| Formula | System | Functional | Remark | Desorption energy [eV] |
|---|---|---|---|---|
| otherwise clean GaAs(110) surface | reaction Ga(CH3)2* → GaCH3* + CH3(g) (desorption of a radical) at a surface As atom, 1.35 nm² surface cell | RPBE//r2SCAN+rVV10 | not checked against measurements; includes a rearrangement of the surface | 1.99 |
| stepped H-terminated 4H-SiC(0001) surface with bilayer-high steps | reaction H* → H(g) (desorption of a radical) at a surface C atom at a step's edge, 2.62 nm² surface cell | RPBE//r2SCAN+rVV10 | not checked against measurements | 4.25 |
| H-precovered GaN(000-1), reaction site excepted | reaction CH3* → CH3(g) (desorption of a radical) at a surface N atom, θ(H) = 3/4, H adsorbed on a neighbouring N atom, in-plane cell area 1.05 nm² | r2SCAN+rVV10 | not checked against measurements | 3.64 |